DFT results

InGaZnO4 (R3m) with Lu on 6.25% of the In sites (7.7×10²⁰ cm⁻³) (crystal with Ga and Zn in separate layers, periodic array of neutral dopants, at the undoped r2SCAN lattice, site symmetry 3m) was studied in r2SCAN meta-GGA (remark: not checked against measurements), where its mean nearest-neighbour distance of lutetium equals 2.215 angstrom, its smallest first-neighbour distance around lutetium equals 2.202 angstrom, its maximum Lu–ligand bond length equals 2.228 angstrom, its displacement of the Lu atom from its ideal lattice site equals 0.13 angstrom and its mean bond distance between the atom to be replaced and its first neighbours in the perfect host crystal equals 2.188 angstrom.